Formula & Case & Functional & Remark & Result \\
\hline
HCOOH* → HCOO* + H* on Ru(10$\bar{1}$5) with 1.2 2,3-dimethylbutadiene molecules per nm² preadsorbed & 1.69 nm² cell, dmbd: 2,3-dimethylbutadiene & harmonic transition-state theory on RPBE//rev-vdW-DF2 & an adsorbed state may be short-lived & log10 of the forward rate constant in s⁻¹ (200 °C) 12.3; log10 of the forward rate constant in s⁻¹ (300 °C) 12.6; log10 of the forward rate constant in s⁻¹ (400 °C) 12.8 \\
loss of one H atom from adsorbed CHCHCCHCH to the Ir(100) surface, leaving CHCHCCHC* and H* & - & harmonic transition-state theory on optB88-vdW//rev-vdW-DF2 & the same calculation in rev-vdW-DF2 missed its lab check on barriers & log10 of the forward rate constant in s⁻¹ (200 °C) 1.3; log10 of the forward rate constant in s⁻¹ (300 °C) 3.4; log10 of the forward rate constant in s⁻¹ (400 °C) 4.9; log10 of the backward rate constant in s⁻¹ (300 °C, per site at unit coverages) 6.3 \\
the reaction cyclo[CCCHCHCHCH]* → cyclo[CCCCHCHCH]* + H* on Rh(100) & - & harmonic transition-state theory on optB88-vdW//rev-vdW-DF2 & the same calculation in rev-vdW-DF2 missed its lab check on barriers & log10 of the forward rate constant in s⁻¹ (200 °C) -2.2; log10 of the forward rate constant in s⁻¹ (300 °C) 0.5; log10 of the forward rate constant in s⁻¹ (400 °C) 2.5; log10 of the backward rate constant in s⁻¹ (300 °C, per site at unit coverages) 9.4 \\
reaction MoH2(EtCp)2* → MoH2(cyclo[C(CHCH3)CHCHCHCH])(EtCp)* + H* on Mo(110) precovered with 9.1 NH per nm² & 1.75 nm² cell & harmonic transition-state theory on r²SCAN+rVV10//rev-vdW-DF2 & the same calculation in rev-vdW-DF2 missed its lab check on clean surfaces' barriers; the layer rearranges into a higher form than its reference, and a lower one may exist; an adsorbate's ring lies on the surface, and has nearly left its metal; the layer has a lower arrangement that the search missed; may be too fast, as any rise to the separated fragments isn't counted & log10 of the forward rate constant in s⁻¹ (200 °C) 7.9; log10 of the forward rate constant in s⁻¹ (300 °C) 8.7; log10 of the forward rate constant in s⁻¹ (400 °C) 9.2 \\